Relaxed structures from a DFT study of Ni(dmap)2 adsorbed on Al/Ni-terminated NiAl(110) precovered with 1.8 CH3CH(CH2)CH3 per nm²

They can include metastable forms and reference structures, such as a clean host or a free molecule. Learned potentials proposed many of the starting structures, and made any amorphous part.

A slab (Al56C22H51N2Ni57O2), relaxed in rev-vdW-DF2 with the first 56 atoms held:
190
Lattice="14.112 0 0 -4.704 11.6418 0 0 0 27.5" pbc="T T F"
Ni 0 0 6
Ni 7.056 0 6
Al 4.704 0.832 6
Al 11.76 0.832 6
Ni 2.352 1.663 6
Ni 9.408 1.663 6
Al 0 2.495 6
Al 7.056 2.495 6
Ni 4.704 3.326 6
Ni 11.76 3.326 6
Al 2.352 4.158 6
Al 9.408 4.158 6
Ni 0 4.989 6
Ni 7.056 4.989 6
Al -2.352 5.821 6
Al 4.704 5.821 6
Ni 2.352 6.652 6
Ni 9.408 6.652 6
Al 0 7.484 6
Al 7.056 7.484 6
Ni -2.352 8.316 6
Ni 4.704 8.316 6
Al 2.352 9.147 6
Al 9.408 9.147 6
Ni 0 9.979 6
Ni 7.056 9.979 6
Al -2.352 10.81 6
Al 4.704 10.81 6
Ni 3.528 0 8.037
Ni 10.584 0 8.037
Al 1.176 0.832 8.037
Al 8.232 0.832 8.037
Ni 5.88 1.663 8.037
Ni 12.936 1.663 8.037
Al 3.528 2.495 8.037
Al 10.584 2.495 8.037
Ni 1.176 3.326 8.037
Ni 8.232 3.326 8.037
Al -1.176 4.158 8.037
Al 5.88 4.158 8.037
Ni 3.528 4.989 8.037
Ni 10.584 4.989 8.037
Al 1.176 5.821 8.037
Al 8.232 5.821 8.037
Ni -1.176 6.652 8.037
Ni 5.88 6.652 8.037
Al 3.528 7.484 8.037
Al 10.584 7.484 8.037
Ni 1.176 8.316 8.037
Ni 8.232 8.316 8.037
Al -1.176 9.147 8.037
Al 5.88 9.147 8.037
Ni -3.528 9.979 8.037
Ni 3.528 9.979 8.037
Al 1.176 10.81 8.037
Al 8.232 10.81 8.037
Ni 0.016 0.001 10.01
Al 11.764 0.81 10.042
Ni 9.399 1.642 9.993
Ni 2.37 1.674 10.04
Ni 4.714 3.326 10.046
Al 9.387 4.132 10.025
Ni 7.032 4.956 9.992
Al 4.701 5.804 10.04
Ni 2.361 6.641 10.009
Al 0.02 7.493 10.037
Al 2.363 9.134 10.047
Ni 0.016 9.982 10.034
Al -2.322 10.832 10.039
Ni 2.342 11.631 10.015
Al 4.713 0.842 10.074
Al 0.013 2.494 10.077
Al 7.04 2.483 10.058
Ni 11.786 3.329 10.099
Al 2.364 4.157 10.066
Ni -0.016 4.976 10.103
Al -2.342 5.81 10.111
Ni 9.432 6.658 10.072
Al 7.07 7.467 10.132
Ni -2.357 8.325 10.075
Ni 4.75 8.312 10.118
Al 9.417 9.143 10.081
Al 4.708 10.79 10.071
Ni 7.036 9.919 10.15
Ni 10.485 4.901 11.93
Ni -3.444 10.081 11.939
Ni 3.545 0.017 11.998
Ni 5.899 1.697 12.008
Ni 12.925 1.656 11.961
Ni 1.208 3.337 11.988
Ni 8.176 3.282 11.967
Ni 3.602 4.955 12.002
Al 8.168 5.743 12.05
Ni 5.817 6.494 11.977
Ni -1.086 6.726 11.955
Ni 1.198 8.319 11.983
Ni 3.498 9.959 11.965
Ni 5.89 11.625 11.966
Al 8.234 0.802 12.132
Al 10.532 2.438 12.112
Al 1.232 5.82 12.139
Al 3.51 7.454 12.131
Ni 8.318 8.318 12.061
Al 8.267 10.851 12.12
Al 1.181 0.873 12.199
Al 3.552 2.493 12.21
Al 10.642 7.432 12.239
Al -1.132 9.175 12.169
Al 1.183 10.819 12.169
Al -1.172 4.134 12.413
Al 5.883 9.116 12.475
Al 5.89 4.117 12.858
H 8.546 8.208 13.913
C 9.626 7.863 14.008
H -3.418 9.723 14.334
C -1.613 4.623 14.364
H 3.203 5.023 14.374
H 8.15 4.485 14.485
H 11.407 4.787 14.473
H -1.151 5.619 14.503
H 9.516 6.885 14.517
C 5.755 8.806 14.507
H 12.297 1.799 14.572
H 7.962 2.207 14.646
H 5.381 7.768 14.584
H 5.821 11.576 14.571
H 6.185 0.763 14.692
O 6.11 4.161 14.759
H 3.933 9.94 14.757
H -1.842 7.85 14.864
H 6.774 8.788 14.932
C 10.334 8.868 14.947
H -0.074 3.403 15.246
H 2.262 3.15 15.313
C 7.457 4.17 15.293
H 4.297 6.082 15.303
C 4.871 9.759 15.325
C 3.397 5.459 15.364
C 12.185 2.373 15.508
C -1.124 3.67 15.466
H 8.568 10.014 15.518
C 5.567 11.101 15.536
H 11.109 2.585 15.64
C 7.8 2.719 15.608
C -2.562 8.226 15.611
H 2.527 6.079 15.656
C 6.425 0.682 15.761
H 2.128 0.776 15.799
H 7.324 0.055 15.89
C 9.375 9.437 15.995
H 9.641 0.165 16.103
Ni 5.077 3.159 16.051
H 7.305 6.176 16.067
H 6.506 10.967 16.099
H 8.724 2.626 16.204
H -2.868 7.368 16.235
H 5.57 0.242 16.289
H 12.505 1.724 16.34
N 6.66 2.042 16.305
N 3.608 4.38 16.34
H -2.037 8.949 16.255
C 2.426 3.471 16.356
C 7.571 5.171 16.432
H 3.91 8.212 16.536
H 8.912 8.626 16.585
H 1.536 4.027 16.702
C 4.486 9.139 16.675
H 9.901 10.109 16.691
C 1.935 1.049 16.85
C -1.175 4.368 16.832
H 8.605 5.203 16.812
H -0.591 5.303 16.829
H 0.856 1.239 16.974
O 4.142 1.996 17.089
H 11.895 4.633 17.085
C 2.764 2.271 17.231
H 6.897 4.92 17.266
H 5.39 8.896 17.259
H 3.872 9.83 17.278
H 2.213 0.197 17.487
H -0.791 3.719 17.637
H 4.681 5.677 17.618
C 3.827 4.991 17.677
C 6.933 1.932 17.761
H 7.804 1.271 17.92
H 2.928 5.566 17.968
H 7.157 2.922 18.176
H 6.046 1.519 18.253
H 2.542 2.524 18.294
H 4.029 4.214 18.422

A slab (Al56C22H51N2Ni57O2), relaxed in rev-vdW-DF2 with the first 56 atoms held:
190
Lattice="14.112 0 0 -4.704 11.6418 0 0 0 27.5" pbc="T T F"
Ni 0 0 6
Ni 7.056 0 6
Al 4.704 0.832 6
Al 11.76 0.832 6
Ni 2.352 1.663 6
Ni 9.408 1.663 6
Al 0 2.495 6
Al 7.056 2.495 6
Ni 4.704 3.326 6
Ni 11.76 3.326 6
Al 2.352 4.158 6
Al 9.408 4.158 6
Ni 0 4.989 6
Ni 7.056 4.989 6
Al -2.352 5.821 6
Al 4.704 5.821 6
Ni 2.352 6.652 6
Ni 9.408 6.652 6
Al 0 7.484 6
Al 7.056 7.484 6
Ni -2.352 8.316 6
Ni 4.704 8.316 6
Al 2.352 9.147 6
Al 9.408 9.147 6
Ni 0 9.979 6
Ni 7.056 9.979 6
Al -2.352 10.81 6
Al 4.704 10.81 6
Ni 3.528 0 8.037
Ni 10.584 0 8.037
Al 1.176 0.832 8.037
Al 8.232 0.832 8.037
Ni 5.88 1.663 8.037
Ni 12.936 1.663 8.037
Al 3.528 2.495 8.037
Al 10.584 2.495 8.037
Ni 1.176 3.326 8.037
Ni 8.232 3.326 8.037
Al -1.176 4.158 8.037
Al 5.88 4.158 8.037
Ni 3.528 4.989 8.037
Ni 10.584 4.989 8.037
Al 1.176 5.821 8.037
Al 8.232 5.821 8.037
Ni -1.176 6.652 8.037
Ni 5.88 6.652 8.037
Al 3.528 7.484 8.037
Al 10.584 7.484 8.037
Ni 1.176 8.316 8.037
Ni 8.232 8.316 8.037
Al -1.176 9.147 8.037
Al 5.88 9.147 8.037
Ni -3.528 9.979 8.037
Ni 3.528 9.979 8.037
Al 1.176 10.81 8.037
Al 8.232 10.81 8.037
Ni 0.015 0.002 10.011
Al 11.763 0.81 10.042
Ni 9.397 1.642 9.992
Ni 2.369 1.675 10.04
Ni 4.713 3.327 10.046
Al 9.385 4.132 10.027
Ni 7.031 4.956 9.991
Al 4.702 5.804 10.04
Ni 2.362 6.642 10.008
Al 0.02 7.495 10.036
Al 2.363 9.135 10.046
Ni 0.015 9.983 10.033
Al -2.323 10.833 10.038
Ni 2.342 11.632 10.015
Al 4.712 0.843 10.074
Al 0.011 2.495 10.077
Al 7.039 2.484 10.058
Ni 11.784 3.33 10.1
Al 2.364 4.158 10.065
Ni -0.018 4.979 10.103
Al -2.343 5.81 10.114
Ni 9.431 6.657 10.074
Al 7.07 7.466 10.131
Ni -2.357 8.326 10.076
Ni 4.749 8.312 10.117
Al 9.416 9.143 10.082
Ni 7.035 9.919 10.149
Al 4.708 10.79 10.07
Ni 10.477 4.897 11.935
Ni -3.444 10.086 11.939
Ni 3.544 0.021 11.998
Ni 5.898 1.699 12.009
Ni 12.923 1.654 11.96
Ni 1.207 3.339 11.988
Ni 8.17 3.281 11.97
Ni 3.601 4.957 12
Ni 5.817 6.497 11.977
Ni -1.081 6.735 11.956
Ni 1.2 8.322 11.983
Ni 3.497 9.96 11.964
Ni 5.888 11.623 11.966
Al 8.233 0.802 12.134
Al 10.528 2.434 12.109
Al 8.165 5.742 12.052
Al 1.234 5.822 12.137
Al 3.51 7.456 12.131
Ni 8.312 8.316 12.062
Al 8.264 10.851 12.119
Al 1.18 0.876 12.198
Al 3.551 2.495 12.21
Al 10.639 7.438 12.233
Al -1.131 9.18 12.168
Al 1.182 10.821 12.169
Al -1.171 4.133 12.387
Al 5.882 9.116 12.481
Al 5.884 4.12 12.86
H 8.544 8.19 13.913
C 9.633 7.871 14.006
C -1.664 4.675 14.313
H -3.444 9.755 14.301
H 11.351 4.82 14.408
H 3.192 5.03 14.365
H -1.224 5.683 14.439
H 8.132 4.495 14.499
H 9.544 6.897 14.526
C 5.742 8.815 14.513
H 12.29 1.855 14.575
H 7.938 2.215 14.649
H 5.358 7.78 14.591
H 5.836 11.584 14.582
H 6.166 0.766 14.691
H 3.929 9.967 14.749
O 6.091 4.169 14.763
H -1.836 7.916 14.859
H 6.758 8.789 14.944
C 10.323 8.903 14.928
H -0.114 3.5 15.235
H 2.24 3.148 15.296
C 7.435 4.176 15.302
H 4.27 6.091 15.312
C 4.859 9.776 15.324
C -1.17 3.753 15.44
C 3.372 5.463 15.36
C 12.161 2.444 15.5
H 8.539 10.03 15.48
C 5.565 11.111 15.544
H 11.08 2.64 15.62
C 7.777 2.724 15.612
H 2.496 6.077 15.644
C -2.559 8.296 15.601
C 6.402 0.686 15.762
H 2.111 0.772 15.784
H 7.301 0.06 15.893
Ni 5.052 3.164 16.049
C 9.355 9.472 15.967
H 9.637 0.18 16.101
H 7.288 6.18 16.081
H 6.495 10.97 16.121
H 8.699 2.627 16.209
H -2.848 7.448 16.246
H -2.043 9.043 16.225
H 5.546 0.245 16.287
H 12.486 1.815 16.345
N 6.634 2.046 16.306
C 2.398 3.469 16.34
N 3.577 4.381 16.333
C 7.542 5.173 16.446
H 3.868 8.238 16.524
H 8.904 8.664 16.569
H 1.503 4.022 16.681
C 4.455 9.158 16.67
H 9.87 10.163 16.654
C 1.912 1.045 16.834
C -1.244 4.479 16.79
H 8.573 5.196 16.837
H -0.662 5.415 16.776
H 0.832 1.23 16.954
H 11.823 4.744 17.023
O 4.114 1.999 17.083
C 2.734 2.271 17.218
H 6.858 4.923 17.271
H 5.35 8.902 17.263
H 3.843 9.855 17.268
H 2.194 0.196 17.474
H -0.867 3.847 17.613
H 4.636 5.678 17.624
C 3.785 4.988 17.674
C 6.903 1.936 17.763
H 7.774 1.275 17.925
H 2.881 5.557 17.961
H 7.125 2.926 18.178
H 6.015 1.522 18.252
H 2.506 2.524 18.279
H 3.986 4.208 18.416

A slab (Al56C22H51N2Ni57O2), relaxed in rev-vdW-DF2 with the first 56 atoms held:
190
Lattice="14.112 0 0 -4.704 11.6418 0 0 0 27.5" pbc="T T F"
Ni 0 0 6
Ni 7.056 0 6
Al 4.704 0.832 6
Al 11.76 0.832 6
Ni 2.352 1.663 6
Ni 9.408 1.663 6
Al 0 2.495 6
Al 7.056 2.495 6
Ni 4.704 3.326 6
Ni 11.76 3.326 6
Al 2.352 4.158 6
Al 9.408 4.158 6
Ni 0 4.989 6
Ni 7.056 4.989 6
Al -2.352 5.821 6
Al 4.704 5.821 6
Ni 2.352 6.652 6
Ni 9.408 6.652 6
Al 0 7.484 6
Al 7.056 7.484 6
Ni -2.352 8.316 6
Ni 4.704 8.316 6
Al 2.352 9.147 6
Al 9.408 9.147 6
Ni 0 9.979 6
Ni 7.056 9.979 6
Al -2.352 10.81 6
Al 4.704 10.81 6
Ni 3.528 0 8.037
Ni 10.584 0 8.037
Al 1.176 0.832 8.037
Al 8.232 0.832 8.037
Ni 5.88 1.663 8.037
Ni 12.936 1.663 8.037
Al 3.528 2.495 8.037
Al 10.584 2.495 8.037
Ni 1.176 3.326 8.037
Ni 8.232 3.326 8.037
Al -1.176 4.158 8.037
Al 5.88 4.158 8.037
Ni 3.528 4.989 8.037
Ni 10.584 4.989 8.037
Al 1.176 5.821 8.037
Al 8.232 5.821 8.037
Ni -1.176 6.652 8.037
Ni 5.88 6.652 8.037
Al 3.528 7.484 8.037
Al 10.584 7.484 8.037
Ni 1.176 8.316 8.037
Ni 8.232 8.316 8.037
Al -1.176 9.147 8.037
Al 5.88 9.147 8.037
Ni -3.528 9.979 8.037
Ni 3.528 9.979 8.037
Al 1.176 10.81 8.037
Al 8.232 10.81 8.037
Al 4.701 0.823 10.035
Al 11.762 0.828 10.043
Ni 4.702 3.321 9.999
Ni 11.755 3.338 10.007
Al 2.357 4.161 10.039
Ni 0 4.992 10.005
Ni 7.068 4.997 10.007
Ni 9.425 6.659 10.044
Ni -2.371 8.292 10.037
Ni -0.002 9.972 9.99
Ni 7.07 9.969 9.995
Ni 0.032 0.016 10.123
Ni 7.089 0.026 10.084
Ni 2.317 1.639 10.108
Ni 9.378 1.64 10.107
Al -0.004 2.492 10.087
Al 7.058 2.499 10.08
Al 9.419 4.163 10.055
Al -2.351 5.824 10.065
Al 4.713 5.814 10.08
Ni 2.38 6.671 10.116
Al -0.013 7.47 10.052
Al 7.068 7.486 10.063
Ni 4.683 8.287 10.102
Al 2.353 9.146 10.076
Al 9.408 9.138 10.052
Al -2.357 10.794 10.081
Al 4.719 10.803 10.058
Ni 5.847 1.636 11.946
Ni 3.565 9.996 11.946
Ni 12.897 1.63 11.967
Ni 8.267 3.349 11.958
Ni 1.216 3.36 11.953
Ni 3.522 4.972 11.973
Ni 10.611 5.027 11.993
Ni -1.217 6.646 11.996
Ni 5.916 6.647 11.976
Ni 1.135 8.281 11.953
Ni 8.307 8.279 11.994
Ni -3.55 9.883 11.979
Ni -1.156 11.638 11.962
Ni 5.898 11.639 11.966
Al 3.56 2.5 12.136
Al 10.614 2.504 12.119
Al 8.249 5.809 12.149
Al -1.175 9.14 12.112
Al 5.942 9.149 12.139
Al 1.162 10.773 12.117
Al 8.214 10.759 12.149
Al 5.892 4.144 12.151
Al -1.163 4.153 12.156
Al 1.137 5.801 12.151
Al 1.208 0.786 12.471
Al 8.23 0.8 12.524
Al 3.559 7.456 12.487
Al 10.616 7.428 12.81
H -3.727 9.666 14.266
H 10.543 4.482 14.388
C 0.763 1.09 14.46
C 8.132 1.19 14.539
H -0.323 1.304 14.469
H 5.977 1.366 14.542
H 1.678 3.052 14.508
C 3.331 7.892 14.49
H 8.454 2.246 14.581
H 3.585 5.052 14.639
H 2.237 7.998 14.605
H 3.741 8.914 14.601
H 5.78 6.46 14.659
O 10.652 7.648 14.7
H -1.455 9.448 14.714
H 3.466 1.255 14.85
H 1.836 10.562 14.776
H 8.731 5.943 14.933
H 0.885 0.128 14.989
H -0.205 7.545 15.004
H 8.914 0.597 15.051
C 6.776 1.047 15.246
C 1.52 2.2 15.205
C -3.506 9.024 15.152
C 10.655 4.155 15.432
H 10.067 3.23 15.584
H 11.716 3.956 15.624
H 2.18 5.612 15.574
C 3.282 5.583 15.562
C 5.412 6.923 15.594
C 3.885 6.986 15.598
C -2.097 9.362 15.607
C 1.786 11.243 15.643
C 2.893 1.719 15.673
H 5.859 7.93 15.658
H 8.524 8.982 15.69
H -0.247 3.174 16.03
C 8.768 5.57 15.964
H 3.495 2.544 16.083
H 8.127 4.676 16.052
C -0.182 7.872 16.053
H -2.048 10.327 16.135
H 0.783 11.149 16.092
H 6.731 3.023 16.17
H 0.51 8.726 16.153
C 9.489 9.218 16.165
N 10.161 5.229 16.323
Ni 11.39 6.718 16.255
C 0.701 2.738 16.384
H 3.619 4.982 16.423
H 5.784 6.323 16.441
H 2.53 10.885 16.377
H 2.78 0.958 16.467
C 6.682 1.965 16.472
N -1.551 8.267 16.473
H 9.456 10.263 16.511
H 8.398 6.354 16.638
H 3.581 7.447 16.562
H 0.147 7.043 16.692
H 1.247 3.52 16.936
H 5.734 1.816 17.015
H 9.618 8.556 17.037
H 0.456 1.926 17.09
H 7.512 1.768 17.172
H 12.172 3.876 17.705
C 10.214 4.779 17.75
O -1.872 5.957 17.672
H 9.7 3.804 17.849
C -1.511 8.721 17.887
H -0.81 9.569 17.975
C 11.673 4.761 18.16
H -2.512 9.045 18.197
H 9.68 5.532 18.35
H -1.19 7.886 18.517
C 11.854 4.675 19.67
H -1.188 4.721 19.917
H 11.45 3.73 20.066
H 11.348 5.517 20.165

A slab (Al56C22H51N2Ni57O2), relaxed in rev-vdW-DF2 with the first 56 atoms held:
190
Lattice="14.112 0 0 -4.704 11.6418 0 0 0 27.5" pbc="T T F"
Ni 0 0 6
Ni 7.056 0 6
Al 4.704 0.832 6
Al 11.76 0.832 6
Ni 2.352 1.663 6
Ni 9.408 1.663 6
Al 0 2.495 6
Al 7.056 2.495 6
Ni 4.704 3.326 6
Ni 11.76 3.326 6
Al 2.352 4.158 6
Al 9.408 4.158 6
Ni 0 4.989 6
Ni 7.056 4.989 6
Al -2.352 5.821 6
Al 4.704 5.821 6
Ni 2.352 6.652 6
Ni 9.408 6.652 6
Al 0 7.484 6
Al 7.056 7.484 6
Ni -2.352 8.316 6
Ni 4.704 8.316 6
Al 2.352 9.147 6
Al 9.408 9.147 6
Ni 0 9.979 6
Ni 7.056 9.979 6
Al -2.352 10.81 6
Al 4.704 10.81 6
Ni 3.528 0 8.037
Ni 10.584 0 8.037
Al 1.176 0.832 8.037
Al 8.232 0.832 8.037
Ni 5.88 1.663 8.037
Ni 12.936 1.663 8.037
Al 3.528 2.495 8.037
Al 10.584 2.495 8.037
Ni 1.176 3.326 8.037
Ni 8.232 3.326 8.037
Al -1.176 4.158 8.037
Al 5.88 4.158 8.037
Ni 3.528 4.989 8.037
Ni 10.584 4.989 8.037
Al 1.176 5.821 8.037
Al 8.232 5.821 8.037
Ni -1.176 6.652 8.037
Ni 5.88 6.652 8.037
Al 3.528 7.484 8.037
Al 10.584 7.484 8.037
Ni 1.176 8.316 8.037
Ni 8.232 8.316 8.037
Al -1.176 9.147 8.037
Al 5.88 9.147 8.037
Ni -3.528 9.979 8.037
Ni 3.528 9.979 8.037
Al 1.176 10.81 8.037
Al 8.232 10.81 8.037
Ni -0.01 0.023 10.03
Ni 7.05 0.004 9.998
Al 4.714 0.844 10.05
Ni 2.364 1.683 10.011
Ni 9.394 1.666 9.983
Al 2.376 4.17 10.044
Al 9.388 4.159 10.044
Ni 7.034 4.975 10.029
Ni 2.36 6.642 10.012
Ni 9.402 6.651 10.004
Al 2.353 9.142 10.036
Al 9.404 9.152 10.039
Al 11.773 0.848 10.081
Al -0.01 2.495 10.107
Al 7.043 2.497 10.052
Ni 4.717 3.333 10.053
Ni 11.771 3.347 10.104
Ni -0.014 4.959 10.074
Al -2.356 5.831 10.055
Al 4.709 5.817 10.055
Al 0.007 7.476 10.077
Al 7.048 7.473 10.092
Ni -2.315 8.343 10.111
Ni 4.737 8.334 10.107
Ni -0.02 9.963 10.108
Ni 7.024 9.962 10.114
Al -2.349 10.819 10.085
Al 4.706 10.81 10.078
Ni 1.29 3.357 11.943
Ni 10.548 4.99 11.942
Ni 3.591 0.044 11.961
Ni 10.589 0.028 11.968
Ni 5.9 1.706 11.989
Ni 8.153 3.343 11.961
Ni 3.599 4.968 12.001
Ni -1.184 6.628 11.973
Ni 5.855 6.553 11.997
Ni 1.215 8.323 11.97
Ni 8.256 8.323 11.969
Ni -3.574 9.956 11.953
Ni 3.493 9.953 11.951
Al 1.227 0.821 12.119
Al 8.231 0.825 12.125
Ni 12.916 1.667 12.096
Al 10.48 2.49 12.09
Al 1.189 5.831 12.144
Al 8.216 5.829 12.143
Al 3.526 7.452 12.135
Al 10.568 7.452 12.147
Al 1.214 10.835 12.134
Al 8.251 10.826 12.148
Al 3.565 2.49 12.213
Al -1.205 4.178 12.325
Al -1.148 9.143 12.465
Al 5.9 9.105 12.48
Al 5.883 4.139 12.843
H 13.171 1.891 13.962
C -1.134 3.004 14.065
H 3.31 5.175 14.32
H 10.851 3.045 14.503
H -0.189 3.345 14.527
H 8.154 4.22 14.487
C -1.472 9.387 14.475
C 5.617 9.397 14.495
H 7.735 1.963 14.588
H 8.331 8.653 14.598
H 4.52 9.318 14.621
H -2.564 9.553 14.552
H 5.97 0.535 14.711
O 6.089 4.07 14.744
H 5.871 10.45 14.725
H -1.242 7.268 14.835
H 1.051 8.258 14.757
H -1.003 10.333 14.806
H 11.645 5.342 14.88
H 2.211 3.265 15.032
C 11.81 3.173 15.057
H 6.238 7.418 15.08
H 2.063 0.849 15.31
C 7.431 3.945 15.284
C 3.452 5.516 15.356
H 4.389 6.085 15.409
C -1.046 8.217 15.375
C 6.335 8.453 15.469
C 7.648 2.465 15.564
H 2.601 6.162 15.639
C 7.826 8.777 15.572
H 11.828 1.088 15.713
C 11.791 4.577 15.659
C 0.449 8.268 15.683
C 6.203 0.498 15.784
H 7.974 9.824 15.892
H 2.385 11.498 15.946
Ni 4.953 3.073 15.957
C 11.841 2.1 16.149
H 8.574 2.272 16.134
C 2.309 3.499 16.106
H 7.548 5.94 16.087
N 3.528 4.348 16.247
H -1.365 4.793 16.169
H 0.701 9.188 16.239
H 5.336 0.105 16.327
C 1.741 1.047 16.346
H 0.658 1.247 16.349
N 6.47 1.873 16.267
H 0.756 7.407 16.302
H 8.339 8.128 16.302
H 1.411 4.069 16.424
H 10.984 4.687 16.401
C 7.62 4.905 16.448
H -2.943 8.097 16.453
C -1.867 8.193 16.67
H 10.974 2.192 16.825
H 12.751 2.196 16.765
H 4.61 8.253 16.805
H 1.929 0.142 16.941
O 3.916 1.928 16.913
C 2.531 2.221 16.916
H 8.613 4.768 16.905
C 5.681 8.503 16.858
H 6.85 4.761 17.222
H -1.721 9.127 17.238
H -1.573 7.351 17.319
H 5.766 9.517 17.284
C 3.679 4.835 17.644
H 6.168 7.804 17.56
C 6.702 1.818 17.734
H 4.573 5.468 17.703
H 7.538 1.127 17.944
H 2.795 5.442 17.916
H 2.197 2.395 17.964
H 6.959 2.814 18.113
H 5.786 1.463 18.218
H 3.779 3.989 18.331

A slab (Al56C22H51N2Ni57O2, net moment 0.3 μB), relaxed in rev-vdW-DF2 with the first 56 atoms held:
190
Lattice="14.112 0 0 -4.704 11.6418 0 0 0 27.5" pbc="T T F"
Ni 0 0 6
Ni 7.056 0 6
Al 4.704 0.832 6
Al 11.76 0.832 6
Ni 2.352 1.663 6
Ni 9.408 1.663 6
Al 0 2.495 6
Al 7.056 2.495 6
Ni 4.704 3.326 6
Ni 11.76 3.326 6
Al 2.352 4.158 6
Al 9.408 4.158 6
Ni 0 4.989 6
Ni 7.056 4.989 6
Al -2.352 5.821 6
Al 4.704 5.821 6
Ni 2.352 6.652 6
Ni 9.408 6.652 6
Al 0 7.484 6
Al 7.056 7.484 6
Ni -2.352 8.316 6
Ni 4.704 8.316 6
Al 2.352 9.147 6
Al 9.408 9.147 6
Ni 0 9.979 6
Ni 7.056 9.979 6
Al -2.352 10.81 6
Al 4.704 10.81 6
Ni 3.528 0 8.037
Ni 10.584 0 8.037
Al 1.176 0.832 8.037
Al 8.232 0.832 8.037
Ni 5.88 1.663 8.037
Ni 12.936 1.663 8.037
Al 3.528 2.495 8.037
Al 10.584 2.495 8.037
Ni 1.176 3.326 8.037
Ni 8.232 3.326 8.037
Al -1.176 4.158 8.037
Al 5.88 4.158 8.037
Ni 3.528 4.989 8.037
Ni 10.584 4.989 8.037
Al 1.176 5.821 8.037
Al 8.232 5.821 8.037
Ni -1.176 6.652 8.037
Ni 5.88 6.652 8.037
Al 3.528 7.484 8.037
Al 10.584 7.484 8.037
Ni 1.176 8.316 8.037
Ni 8.232 8.316 8.037
Al -1.176 9.147 8.037
Al 5.88 9.147 8.037
Ni -3.528 9.979 8.037
Ni 3.528 9.979 8.037
Al 1.176 10.81 8.037
Al 8.232 10.81 8.037
Ni 14.107 0.004 10.025
Ni 2.336 1.66 10.015
Ni 9.418 1.674 10.024
Al 7.069 2.508 10.041
Ni 4.705 3.329 10.02
Ni 11.755 3.331 10.034
Al 2.338 4.14 10.045
Ni -0.033 4.995 10.038
Ni 7.068 4.998 10.042
Ni 9.391 6.638 10.011
Al 9.397 9.142 10.041
Ni 7.056 9.985 10.025
Al -2.348 10.803 10.046
Al 4.719 10.831 10.035
Al 4.699 0.822 10.096
Al 11.762 0.841 10.065
Al -0.012 2.496 10.066
Al 9.412 4.159 10.066
Al -2.351 5.829 10.097
Al 4.716 5.815 10.069
Ni 2.375 6.654 10.067
Al -0.001 7.491 10.119
Al 7.058 7.491 10.05
Ni -2.338 8.321 10.086
Ni 4.698 8.313 10.077
Al 2.364 9.151 10.078
Ni 2.323 11.636 10.105
Ni 0.027 9.966 10.249
Ni 3.528 4.936 11.949
Ni -3.569 9.99 11.938
Ni 3.615 10.067 11.939
Ni 10.597 0.01 11.99
Ni 12.927 1.656 11.998
Ni 5.924 1.752 11.951
Ni 1.164 3.286 11.989
Ni 8.23 3.345 11.991
Ni 10.558 4.974 12.003
Ni 5.921 6.664 11.979
Ni 1.299 8.272 12.009
Ni 8.218 8.32 11.978
Ni -1.258 11.62 11.973
Al 8.269 0.876 12.144
Al 1.184 5.731 12.075
Ni -1.194 6.611 12.101
Al 10.509 7.467 12.089
Al 1.155 0.821 12.188
Al 3.524 2.474 12.163
Al 10.58 2.498 12.197
Al -1.196 4.128 12.182
Al 5.879 4.187 12.19
Al 8.236 5.824 12.214
Al 3.608 7.43 12.246
Al 5.916 9.165 12.171
Al 8.228 10.81 12.163
Al -1.25 9.124 12.289
Al 1.185 10.872 12.416
H 1.551 8.25 13.934
H -0.928 6.879 13.966
C -1.244 7.966 14.044
C 2.661 8.056 13.988
H 3.073 9.029 14.314
H 10.709 7.883 14.38
C 0.821 11.056 14.438
H 6.192 1.476 14.476
H -0.283 11.149 14.469
H -0.373 8.404 14.563
H 2.665 5.998 14.707
H 5.04 6.785 14.732
H 3.511 11.622 14.797
H -2.681 10.201 14.885
C -2.47 8.028 14.975
H 1.065 10.12 14.971
H -0.417 1.219 15.14
C 2.891 7.008 15.108
H 6.759 11.143 15.12
C 6.147 0.612 15.173
H 12.114 2.033 15.311
H 1.094 3.151 15.35
H 8.475 10.65 15.307
H -0.298 4.268 15.389
H 11.706 5.916 15.515
C 7.573 0.31 15.633
C 4.352 7.018 15.561
C -2.595 9.399 15.638
C 12.969 1.61 15.871
C 7.556 10.911 15.85
H 4.264 1.313 16.031
C 0.36 3.639 16.01
C -2.441 6.9 16.01
H 0.904 7.182 16.01
H 4.626 8.012 15.957
H 8.041 1.197 16.088
H -1.698 9.607 16.248
C 1.962 7.266 16.3
H -3.482 9.448 16.291
C 5.28 1.043 16.361
H 4.521 6.275 16.357
H 2.868 11.139 16.381
H 7.265 10.066 16.485
H 10.773 6.926 16.648
N 12.515 0.45 16.706
H 10.454 0.975 16.734
H 0.899 4.291 16.713
H -1.554 6.989 16.66
H 2.126 8.279 16.706
C -0.438 2.598 16.785
H 5.714 1.913 16.881
H 5.193 0.218 17.091
H 2.15 6.542 17.109
C 11.273 0.778 17.448
H -1.197 3.134 17.402
O 0.42 1.849 17.622
H -1.911 11.385 17.834
Ni 13.936 0.171 17.98
H 11.433 1.665 18.073
H 6.311 11.565 18.085
O 8.598 10.158 18.409
H 2.529 1.384 18.479
C 2.57 0.32 18.739
H 9.615 7.687 18.655
H -2.923 9.581 18.753
N -3.452 11.548 19.266
H 3.353 0.137 19.496
H 8.041 7.795 19.48
C 9.097 8.091 19.538
C 9.204 9.611 19.557
C -3.462 10.083 19.57
H 0.877 1.763 20.174
H 9.535 7.644 20.444
C 0.932 0.709 20.469
H -2.93 9.89 20.521
H 8.692 9.98 20.478
H -0.034 0.396 20.882
H 1.718 0.571 21.235
